Formula, Symmetry, Functional, Remark, Magnetic moment [μB per atom]
alpha-Ti3SiC2, -, rVV10, -, 0.00
NiPS3, #12, DFT-PBEsol, in its own antiferromagnetic order, 0.00